DD-PBE0 on HSE06 geometries gives the La_Zr–Ti_Hf complex in ordered Hf0.5Zr0.5O2 (Pc) (polar orthorhombic phase, Hf and Zr in alternate (001) planes, charge 0, spin 1/2, about C1 symmetry, nucleus: O with 2 Zr at 2.05 to 2.18 Å and 1 Hf at 2.11 Å, 2.62 Å from the atom with the most spin) (remark: a lower, rearranged state exists; the sign means little, as η is near 1) a quadrupole coupling eQVzz/h of ¹⁷O of 1.04 MHz.